Simulation summary

With DFT-r2SCAN, we obtain for a Ti interstitial defect (Ti(i)) in zinc-blende gallium(III) arsenide (q = +1, spin state 2S = 3) an onsite force constant Φii of the titanium atom along any direction of 7.4 eV/Å².